Computed values

When Sn on Hf's site next to Y on Hf's site in monoclinic HfO2 (P21/c) (charge +1, spin 1, about C1 symmetry, nucleus: Hf with 7 O at 2.01 to 2.34 Å, 3.8 Å from the atom with the most spin) is calculated with hybrid DFT (HSE06) (remark: the isotropic part lacks core polarization), the isotropic component of the ¹⁷⁷Hf hyperfine tensor is -12.9 MHz and the ¹⁷⁷Hf anisotropic hyperfine parameter b (A∥ = a + 2b) is 0.52 MHz.